Calculated properties

| compound | symmetry | case | method | remark | ΔEf [eV/atom] |
|---|---|---|---|---|---|
| ScGaO3 (scandium gallium oxide) | R3c, No. 161 | - | r2SCAN+D3(BJ)-ATM | - | -2.96 |
| CuZnS2 (copper zinc sulfide) | C2/m, No. 12 | - | PBE+D3 | doubtful: it includes the strain energy of another functional's geometry | -0.34 |
| AgH2N | P42/ncm, No. 138 | - | PBE | doubtful: it includes the strain energy of another functional's geometry | 0.26 |
| CoNiPCl | P3m1, No. 156 | - | LDA | doubtful: it includes the strain energy of another functional's geometry | -0.17 |
| SmCo4P2 | P42/mnm | - | PBE | - | -0.71 |
| WMoN2 (tungsten molybdenum nitride) | P3m1, No. 156 | - | PBE | - | -0.13 |
| NbSnC2 | P-4m2 | - | MACE-MPA-0 (machine-learned potential) | - | 0.47 |
| Co3Ru3Ni2 | Pmm2 | - | PBEsol | - | 0.11 |
| Li3Ni4ZnO8 (lithium nickel zinc oxide) | R-3m, No. 166 | - | PBE+U | - | -1.49 |
| GaIn3O6 | R3 | - | r2SCAN | - | -1.87 |
| AuBiCl4 (gold bismuth chloride) | Cmmm, No. 65 | - | rev-vdW-DF2 | - | -0.70 |
| Li5Ni9As7 (lithium nickel arsenide) | P-6, No. 174 | - | PBE | - | -0.48 |
| SnMoSe4 | P2/m | - | r2SCAN | doubtful: it includes the strain energy of another functional's geometry | -0.36 |
| SnPtSe4 (tin platinum selenide) | - | freestanding sheet | PET-MAD-S 1.6 (machine-learned potential) | - | -0.41 |
| Mg3ZnO4 (magnesium zinc oxide) | Cm, No. 8 | - | PBE | doubtful: it includes the strain energy of another functional's geometry | -2.32 |
| TiIrO4 (titanium iridium oxide) | Cmmm, No. 65 | - | PBE | - | -1.84 |
| MnHg3 | P4/mmm | - | PET-OMat-S (machine-learned potential) | - | 0.29 |
| PbHgS2 (lead mercury sulfide) | P3m1, No. 156 | - | PBE | - | -0.24 |
| Cd2AsBr | P-6m2 | - | r2SCAN | - | -0.37 |
| NbMnSi (niobium manganese silicide) | P-62m, No. 189 | - | PBE | - | -0.57 |
| In4AlAs5 | R3m | - | LDA | - | -0.27 |
| intermetallic WMoCuAl5 | P4/mmm, No. 123 | - | SevenNet-l3i5 (machine-learned potential) | - | -0.19 |
| In2AlSb3 | Imm2 | - | PBE+D3 | - | -0.13 |
| TaAs2 (tantalum arsenide) | I4/mmm, No. 139 | - | rev-vdW-DF2 | - | -0.21 |